First-principles data

zinc-blende cadmium sulfide, C on the Cd site (C_{Cd}) | r2SCAN | net atomic charge of C from Bader analysis, defect charge state +2 -0.41 e | net atomic charge of C from Bader analysis, defect charge state +1 -0.30 e | net atomic charge of C from Bader analysis, defect charge state 0 -0.53 e
Ca/Hf co-substituted wurtzite AlN with cation-site fractions of 8.33% Ca and 8.33% Hf, (0001) film, biaxial strain ε = 0%, one quasi-random cation arrangement in an Al₄₀Ca₄Hf₄N₄₈ cell | r2SCAN+rVV10 (remark: not checked against measurements) | stiffened longitudinal acoustic velocity along c 8.90 km/s
diamond-cubic germanium, substitutional Hf dopant (Hf_{Ge}), chemical potentials referenced to the elemental phases | r2SCAN with HSE06 band edges (remark: an unsure finite-size correction; not checked against measurements) | energy of defect formation with the Fermi level at the gap centre 2.01 eV | thermodynamically stable charge state at EF = E_VBM + Eg/2 0.00 e
hydrogen abstraction from NH₃* by hfac* yielding NH₂* and Hhfac* on the (111) face of copper, Hhfac: hexafluoroacetylacetone (enol), hfac: hexafluoroacetylacetonate | optB88-vdW//rev-vdW-DF2 (remark: not checked against measurements) | reaction energy for separately adsorbed reactants and products 0.67 eV
amorphous InGaZnO4 (cooled at 3 K/ps), Zn atom (bonded to 4 O; 2.81 Å from the defect) at interstitial H (charge -1; as a hydroxyl; nearest metals In at 2.5 Å, Zn at 2.6 Å, In at 2.6 Å, Ga at 2.8 Å and Zn at 2.8 Å) | LAK on r2SCAN geometries (remark: such values missed their lab check; a learned potential made the glass; it may ionize in a larger cell; metals trap two of the electrons, and in HSE06 such forms are almost never as stable as charge +1) | ⁶⁷Zn quadrupolar coupling constant C_Q 16.5 MHz
MgO (space group Fm-3m), C on O's site, charge +2, spin 1, about C2v symmetry, nucleus: O with 6 Mg at 1.92 to 2.16 Å, 3.11 Å from the atom with the most spin, mean of 2 alike | HSE06 (remark: this charge is never the stable one) | smallest-magnitude principal value of the ¹⁷O hyperfine tensor -1.54 MHz | principal component of A(¹⁷O) with the second-largest magnitude -1.56 MHz | largest-magnitude principal value of the ¹⁷O hyperfine tensor -7.36 MHz | core correction A1c to the ¹⁷O Fermi-contact hyperfine coupling 1.40 MHz
a-SiO₂ slab with 4.1 surface OH per nm², reaction O-H* + RuO4 → O-RuO3(OH)* at a full inhibitor layer of HCOOH (bound by HCOOH + OH* → CHO2* + H2O; 4.1 per nm²), less one molecule per cell,, 1.45 nm² periodic slab model | rev-vdW-DF2//r2SCAN+rVV10 (remark: not checked against measurements; one patch of a glass that a learned potential made; the slab has a lower form) | ΔETS (vs. separated reactants) 1.14 eV | ETS − EIS, with the adsorbed state as initial state (IS) 1.63 eV | ΔETS = ETS(with inhibitor) − ETS(without inhibitor), best site on each surface 0.43 eV | ΔEr for forming the adsorbed products from the non-interacting reactants 0.99 eV
clean Ru(0001) surface, AlCl3 adsorbed on a full inhibitor layer of butanethiol (bound by BuSH → C4H9S* + ½ H2; 5.7 per nm²), less one molecule per cell,, 1.57 nm² periodic slab model | transition-state theory on optB88-vdW//r2SCAN+rVV10 (remark: not checked against measurements; with estimated vibrations) | Arrhenius E_des for intact molecular desorption at 250 °C 2.07 eV | log10 of the molecular desorption rate constant in s⁻¹ at 150 °C -7.6 | log10 of the molecular desorption rate constant in s⁻¹ at 250 °C -2.9 | log10 of the molecular desorption rate constant in s⁻¹ at 350 °C 0.3